crystal & space group & theory & real permittivity ε′ at 633 nm & imaginary part of the dielectric function at 633 nm \\
\hline
Pd₇InBi₂ & I4/mmm, no. 139 & DFT (r2SCAN) & -10 & 21 \\
Ti₂Ge & P6₃/mmc, no. 194 & DFT (r2SCAN) & 1.1 & 19 \\
ordered Au₃In₀.₅Al₀.₅ & C2/m, no. 12 & DFT (r2SCAN) & -16 & 13 \\
CuAgZn₆ & P4/mmm, no. 123 & DFT (r2SCAN) & -15 & 32 \\
La₂RhAg & R3m, no. 160 & DFT (r2SCAN) & 0.51 & 17 \\
Sr₂PdAu & P2₁/m, no. 11 & DFT (r2SCAN) & -3.4 & 14 \\
LaYAu2 & P4/mmm & DFT (r2SCAN) & -3.5 & 13 \\
TiMnC & P-62m, no. 189 & DFT (r2SCAN) & 28 & 28 \\
Ti8Sb & I4/mmm & DFT (r2SCAN) & -2.9 & 19 \\
Y₂Rh₃CuGe₄ & P-4m2, no. 115 & DFT (r2SCAN) & -5.3 & 9.6 \\
hexagonal Ni₃Sn & - & DFT (r2SCAN) & -6.0 & 18 \\
SrZn₃Sb₃ & P6₃/m, no. 176 & r2SCAN+rVV10 & 8.7 & 3.2 \\
Zr₁₀Ga₃Sb₃ & P-62m, no. 189 & DFT (r2SCAN) & 3.7 & 22 \\
NbV₈W₃ & P3m1, no. 156 & DFT (r2SCAN) & 8.5 & 37 \\
CaMg8Al4 & I4/mmm & DFT (r2SCAN) & -26 & 22 \\
HfSb₂ & P4/nmm, no. 129 & DFT (r2SCAN) & 9.2 & 30 \\